DFT results

Within r2SCAN+U+rVV10 shifted to the HSE06 gap, NaMnInCl6 (space group P42nm) is found to have an ordinary refractive index at 589 nm of 1.83 and a refractive index n in the crystallographic c direction at λ = 589 nm of 1.85. Within r2SCAN+rVV10 shifted to the HSE06 gap, Bi₃SCl₇ (space group P3m1) is found to have an ordinary refractive index at 589 nm of 2.35 and a refractive index n in the crystallographic c direction at λ = 589 nm of 2.23. Within r2SCAN+rVV10 shifted to the HSE06 gap, BaSrPH (space group Amm2) is found to have a refractive index along the a axis at 589 nm of 2.95, a refractive index along the b axis at 589 nm of 3.02 and a refractive index n in the crystallographic c direction at λ = 589 nm of 3.06. NaMoSi₂O₆ (space group C2/c) was studied in r2SCAN+U shifted to the HSE06 gap, where its refractive index at 589 nm in a direction 41° from the a axis equals 1.81, its refractive index at 589 nm in a direction 6° from the b axis equals 1.82 and its principal refractive index at 589 nm (axis inclined 49° to c) equals 1.87. Within r2SCAN shifted to the HSE06 gap, CsPuO₄ (space group P2₁/c) is found to have a refractive index at 589 nm in a direction 28° from the a axis of 2.08, a refractive index along the b axis at 589 nm of 2.14 and a principal refractive index at 589 nm (axis inclined 29° to c) of 2.18. InSbS4 (space group P2/m) was studied in r2SCAN+rVV10 shifted to the HSE06 gap, where its principal refractive index at 589 nm (axis inclined 15° to c) equals 2.96, its refractive index along the b axis at 589 nm equals 3.11 and its refractive index at 589 nm in a direction 15° from the a axis equals 3.19. LiGaBr₃ (space group P2₁/m) was studied in r2SCAN+rVV10 shifted to the HSE06 gap, where its principal refractive index at 589 nm (axis nearly normal to the ab plane) equals 1.99, its refractive index along the b axis at 589 nm equals 2.00 and its refractive index at 589 nm in a direction 5° from the a axis equals 2.01. Within r2SCAN+U+rVV10 shifted to the HSE06 gap, NaMnICl₂ (space group P2₁/m) is found to have a refractive index along the b axis at 589 nm of 1.72, a principal refractive index at 589 nm (axis inclined 20° to c) of 1.74 and a refractive index at 589 nm in a direction 36° from the a axis of 1.81. Pd₂SBr₂ (space group I4₁/amd) was studied in r2SCAN+rVV10 shifted to the HSE06 gap, where its ordinary refractive index at 589 nm equals 2.67 and its refractive index n in the crystallographic c direction at λ = 589 nm equals 3.35. Within r2SCAN+rVV10 shifted to the HSE06 gap, C₇H₈N₂ (space group I4̄) is found to have an ordinary refractive index at 589 nm of 1.80 and a refractive index n in the crystallographic c direction at λ = 589 nm of 1.90. Within r2SCAN+rVV10 shifted to the HSE06 gap, Bi₃SbS₆ (space group P2₁/m) is found to have a principal refractive index at 589 nm (axis inclined 11° to c) of 3.78, a refractive index at 589 nm in a direction 28° from the a axis of 4.19 and a refractive index along the b axis at 589 nm of 4.70. Within r2SCAN+U shifted to the HSE06 gap, Y₂NiTiO₆ (space group R3) is found to have an ordinary refractive index at 589 nm of 2.17 and a refractive index n in the crystallographic c direction at λ = 589 nm of 2.12. Within r2SCAN+rVV10 shifted to the HSE06 gap, Rb₃NbTe₃Se (space group R3m) is found to have an ordinary refractive index at 589 nm of 3.01 and a refractive index n in the crystallographic c direction at λ = 589 nm of 2.68. Ba₂HTeF (space group I4̄m2) was studied in r2SCAN+rVV10 shifted to the HSE06 gap, where its ordinary refractive index at 589 nm equals 2.30 and its refractive index n in the crystallographic c direction at λ = 589 nm equals 2.26. InTiF₅ (space group Immm) was studied in r2SCAN+U shifted to the HSE06 gap, where its refractive index along the a axis at 589 nm equals 1.75, its refractive index along the b axis at 589 nm equals 1.85 and its refractive index n in the crystallographic c direction at λ = 589 nm equals 1.74. Cs₂PbZr₃O₈ (space group R3m) was studied in r2SCAN shifted to the HSE06 gap, where its ordinary refractive index at 589 nm equals 2.03 and its refractive index n in the crystallographic c direction at λ = 589 nm equals 1.90. RaSrTa₂O₇ (space group Immm) was studied in r2SCAN shifted to the HSE06 gap, where its refractive index along the a axis at 589 nm equals 2.05, its refractive index along the b axis at 589 nm equals 2.06 and its refractive index n in the crystallographic c direction at λ = 589 nm equals 2.08. Within r2SCAN+U shifted to the HSE06 gap, K2Na4Co2O5 (space group P42/mnm) is found to have an ordinary refractive index at 589 nm of 1.82 and a refractive index n in the crystallographic c direction at λ = 589 nm of 1.83. Within r2SCAN+rVV10 shifted to the HSE06 gap, C₁₀H₁₀N₄O₆Zn (space group P2₁/c) is found to have a refractive index at 589 nm in a direction 50° from the a axis of 1.54, a refractive index along the b axis at 589 nm of 1.88 and a principal refractive index at 589 nm (axis inclined 37° to c) of 1.92. Within r2SCAN+U+rVV10 shifted to the HSE06 gap, MnAl₂I₆Cl₂ (space group C2/m) is found to have a principal refractive index at 589 nm (axis inclined 22° to c) of 1.93, a refractive index along the b axis at 589 nm of 2.02 and a refractive index at 589 nm in a direction 15° from the a axis of 2.05. Rb3NdTb2Se6 (space group C2/m) was studied in r2SCAN+rVV10 shifted to the HSE06 gap, where its RI (λ = 589 nm, ⊥ ab plane) equals 2.31, its refractive index along the b axis at 589 nm equals 2.47 and its refractive index along the a axis at 589 nm equals 2.47. Within r2SCAN+rVV10 shifted to the HSE06 gap, Rb4H2IBr (space group P2/m) is found to have a refractive index along the b axis at 589 nm of 1.68, a refractive index at 589 nm in a direction 3° from the a axis of 1.68 and a principal refractive index at 589 nm (axis nearly normal to the ab plane) of 1.70. Rb₂MoO₃(SeO₃) (space group Pnma) was studied in r2SCAN shifted to the HSE06 gap, where its refractive index along the a axis at 589 nm equals 1.89, its refractive index along the b axis at 589 nm equals 1.93 and its refractive index n in the crystallographic c direction at λ = 589 nm equals 1.87. InGaSiF₆ (space group P3m1) was studied in r2SCAN shifted to the HSE06 gap, where its ordinary refractive index at 589 nm equals 1.75 and its refractive index n in the crystallographic c direction at λ = 589 nm equals 1.73.